r2SCAN ΔSCF on r2SCAN+rVV10 geometries predicts that a Ta atom (in CH3Cl3Ta; bonded to C and 3 Cl, and to 2 O of the surface) of the adsorbed product of the step O-TaCl4* + AlMe3 → O-TaMeCl3* + AlMe2Cl (earlier: TaCl5 binds at O-H and loses Cl as HCl) on α-cristobalite SiO2(101) with 4.9 single silanols per nm² (coverage 0.61 per nm²) (remark: not checked against measurements; the product may have lower forms; less sure for a transition metal in a compound) has a tantalum 4f7/2 core-electron binding energy shift (ΔCEBE) from Ta bonded to 5 Cl in gaseous TaCl5 of -1.02 eV, a ΔBE_initial(Ta 4f7/2) vs. Ta bonded to 5 Cl in TaCl5(g) of -0.41 eV and a final-state contribution to the Ta 4f7/2 core-level shift relative to Ta bonded to 5 Cl in gas-phase TaCl5 of -0.61 eV.

DFT (r2SCAN) gives an In atom (bonded to 6 O at 2.12 to 2.32 Å) in non-crystalline InGaZnO4 formed by cooling at 270 kelvin per picosecond (quenched structure 7, no defects) (remark: such values missed their lab check, which had only other elements; a learned potential made the glass) a nuclear quadrupole interaction constant C_Q(¹¹⁵In) of 213 MHz and an electric field gradient asymmetry parameter of 0.67.